Simulation summary

We ran MS2 on the molybdenum ruthenium iridium oxide Mo2RuIrO8 in P2/m (remark: doubtful: it includes the strain energy of another functional's geometry) and found that its energy of mixing from Ru3IrO8 and Mo3IrO8 in the P2/m structure is 2.366 meV/atom.